Q: What does HSE06 give for Si_Ga defect in a free-standing GaS monolayer (remark: such sites, shapes and spins missed their lab check)?
A: The net spin moment (charge +1) is 0.0 μB, the distance from the Si atom to its nearest neighbour, S (charge +1) is 2.18 Å, the Bader charge of the Si atom (charge +1) is 1.76 e, the net spin moment (charge 0) is 1 μB, the distance from the Si atom to its nearest neighbour, S (charge 0) is 2.21 Å and the Bader charge of the Si atom (charge 0) is 1.41 e.